rearranged, fluorinated (-111) surface of monoclinic HfO2 with fluorine on it, after exchange of 3.1 oxygen atoms per square nanometer for 2 F each, reaction O(surface) + 2 HF(g) → 2 F(surface) + H2O(g), 1.31 nm² cell | rev-vdW-DF2//r²SCAN+rVV10 (remark: not checked against measurements; a rebuilt layer, which a real surface needn't reach) | cumulative average reaction energy up to this coverage, starting from zero -1.17 eV | average ΔE of reaction over the coverage range from 2.3 per nm² to the present coverage -1.00 eV
initially bare Si0.5Ge0.5(100), with buckled dimers (p(2×2)), after adsorbing 3.3 HF per nm², reaction HF(g) → HF(surface, split or whole), 1.23 nm² cell | r²SCAN+rVV10 (remark: this method missed its lab check on metals; one random arrangement of the alloy) | cumulative average reaction energy up to this coverage, starting from zero -2.74 eV | average ΔE of reaction over the coverage range from 1.6 per nm² to the present coverage -2.78 eV
initially clean Al(110) after adsorption of 8.9 Cl atoms per nm², reaction 1/2 Cl2(g) → Cl(surface), 0.90 nm² cell | rev-vdW-DF2//r²SCAN+rVV10 (remark: r2SCAN+rVV10 missed its lab check; a rebuilt layer, which a real surface needn't reach) | cumulative average reaction energy up to this coverage, starting from zero -2.30 eV | average ΔE of reaction over the coverage range from 6.7 per nm² to the present coverage -2.32 eV
fluorinated α-Al2O3(0001) with a bridging F coverage of 15.3 per nm², in which 1.5 O per nm² have been replaced by 2 F each, reaction O(surface) + F2(g) → 2 F(surface) + 1/2 O2(g), 1.37 nm² cell | RPBE//r²SCAN+rVV10 (remark: not checked against measurements; a rebuilt layer, which a real surface needn't reach) | cumulative average reaction energy up to this coverage, starting from zero -3.25 eV
initially clean Cu(100) after adsorption of 1.0 I atoms per nm², reaction HI(g) → I(surface) + 1/2 H2(g), 1.01 nm² cell | RPBE//r²SCAN+rVV10 (remark: r2SCAN+rVV10 missed its lab check) | cumulative average reaction energy up to this coverage, starting from zero -1.34 eV
Si(110), with one H on each top Si atom, after replacing 0.8 H per nm² by Cl, reaction H(surface) + HCl(g) → Cl(surface) + H2(g), 1.25 nm² cell | HSE06//r²SCAN+rVV10 (remark: r2SCAN+rVV10 missed its lab check on metals) | cumulative average reaction energy up to this coverage, starting from zero -0.61 eV
AlN(0001), with NH2 on three in four of the top Al atoms and NH3 on the rest, after adsorbing 4.0 HF per nm², reaction HF(g) → HF(surface, split or whole), 1.00 nm² cell | HSE06//r²SCAN+rVV10 (remark: not checked against measurements; the polar slab has an unscreened field) | cumulative average reaction energy up to this coverage, starting from zero -1.65 eV | average ΔE of reaction over the coverage range from 2.0 per nm² to the present coverage -1.72 eV
initially clean wurtzite ZnO(10-10) surface after adsorption of 3.0 HCl molecules per nm², reaction HCl(g) → HCl(surface, split or whole), 1.34 nm² cell | HSE06//r²SCAN+rVV10 (remark: not checked against measurements) | cumulative average reaction energy up to this coverage, starting from zero -2.10 eV | average ΔE of reaction over the coverage range from 1.5 per nm² to the present coverage -2.03 eV